Q: What does r²SCAN give for LaHg2 [P6/mmm]?
A: The magnetization M is 0.08 μB per atom.

Task: estimate the r²SCAN result for the 193Ir Mössbauer spectrum of La6CoRh2Ir [R3].
Answer: isomer shift at Ir nuclei with respect to a metallic Ir absorber 3.34 mm/s

Task: estimate the r²SCAN result for AgPt2PdSc4 [R-3m, No. 166].
Answer: Bader partial charge averaged over Sc sites 1.64 e, Bader partial charge averaged over Pd sites -1.37 e, Bader partial charge averaged over Pt sites -2.08 e and Bader partial charge averaged over Ag sites -1.01 e

Task: estimate the r²SCAN result for Zn4Au4Mg5 [I4/m, No. 87].
Answer: theoretical band gap 0.00 eV